TaNb2AsO10 (space group Pm), at 2.5 GPa
functional: RPBE
calculated minimum direct energy gap: 1.438 eV

Al2AsSb (space group R3m)
functional: PBEsol
orientationally averaged effective hole mass (harmonic average): 0.191 m_e
G_Hill: 32.86 GPa
E_VRH: 83.51 GPa
stiffness matrix element C11: 109.4 GPa
stiffness matrix element C12: 37.86 GPa